DFT results

| Formula | Symmetry | Functional | Remark | Result |
|---|---|---|---|---|
| LaSrN | P4/nmm, #129 | DFT-PBEsol | - | atomic volume 29.0 Å³/atom |
| Mo3Nb5 | P4/mmm, #123 | DFT (LDA) | doubtful: it includes the strain energy of another functional's geometry | ΔH_f -0.09 eV per atom |